Within DFT-PBEsol, the (101) surface plane of ZrCoP in Pnma, No. 62 (ISPIN = 1) is found to have a surface energy of 2.27 J/m².
The (113) surface plane of Ti3Mo3B4 in Amm2, No. 38 was studied in DFT-r2SCAN, where its surface energy equals 3.22 J/m².
Within DFT-r2SCAN, the (102) surface plane of CuGaTeS in I212121, No. 24 is found to have a surface energy of 0.38 J/m².
Within r2SCAN+U, the (10-14) surface of Mg3MoO6 in R3 (remark: may be polar) is found to have a surface energy of 1.19 J/m².
Within DFT-r2SCAN, the (010) surface of ScInS3 in Cmc21 is found to have a surface energy of 0.04 J/m².
The (101) surface plane of Cu2Al2Te3S in C2, No. 5 was studied in r2SCAN+rVV10, where its surface energy equals 0.55 J/m².
The (10-10) surface of Zr2SnC MAX phase in P63/mmc was studied in DFT-r2SCAN, where its surface energy equals 1.58 J/m².
The (210) surface plane of Cu8Mg4Ge4Te15Cl in Cm, No. 8 was studied in DFT-r2SCAN, where its surface energy equals 0.35 J/m².
Within DFT-PBEsol, the (110) surface of SrPdGa3 in Cmcm is found to have a surface energy of 0.98 J/m².
Within DFT-r2SCAN, the (10-1) surface plane of Pd16B3 in C2/c, No. 15 is found to have a surface energy of 1.67 J/m².
Within DFT-r2SCAN, the (01-11) surface plane of La2SbH3 in P-3m1, No. 164 (remark: may be polar) is found to have a surface energy of 0.68 J/m².
Within r2SCAN+rVV10, the (010) surface plane of Cu2InTe3 in Cc, No. 9 is found to have a surface energy of 0.54 J/m².
Within DFT-r2SCAN, the (010) surface plane of Ba8BiRh7F40 in P-1, No. 2 (remark: may be polar) is found to have a surface energy of 0.64 J/m².
Within DFT-r2SCAN, the (221) surface of W2OsB2 in Pnnm is found to have a surface energy of 2.53 J/m².
Within DFT-r2SCAN, the (101) surface plane of NaAlP2S6 in Fdd2, No. 43 (remark: perhaps lowered by a distortion) is found to have a surface energy of 0.33 J/m².
The (321) surface of Fe2CoAl4 in I4/mmm was studied in DFT-r2SCAN, where its surface energy equals 1.91 J/m².
The (112) surface plane of Cu4MnTe4 in I-42m, No. 121 was studied in DFT-r2SCAN, where its surface energy equals 0.28 J/m².
Within DFT-r2SCAN, the (310) surface plane of Ir4Al13 in C2/m, No. 12 is found to have a surface energy of 1.36 J/m².
The (10-10) surface plane of Mg2Ni2Ta2O9 in P-3c1, No. 165 was studied in r2SCAN+U, where its surface energy equals 1.31 J/m².
The (110) surface plane of cubic perovskite thallium magnesium fluoride was studied in DFT-r2SCAN, where its surface energy equals 0.59 J/m².
Within r2SCAN+rVV10, the (101) surface plane of metamunirite (sodium metavanadate) (remark: perhaps lowered by a distortion) is found to have a surface energy of 0.54 J/m².
The (10-1) surface of RbSnS4 in P21/c was studied in r2SCAN+rVV10, where its surface energy equals 0.30 J/m².
Within DFT-r2SCAN, the (111) surface plane of Zn16Si16CSb31 in C2, No. 5 is found to have a surface energy of 0.66 J/m².
Within DFT-r2SCAN, the (105) surface of TaV3C in Pnma is found to have a surface energy of 3.02 J/m².